Calculated properties

Rb2ZnGe2O6 (C2221) by r²SCAN → m*_DOS (electrons) 0.40 m0, N_C (300 K) 6.4e+18 per cm³, ΔE to next CB 1.38 eV, hole effective mass m_p* 5.8 m0, density-of-states mass m_d* for holes 5.3 m0, effective density of states at the valence band edge at room temperature 3e+20 per cm³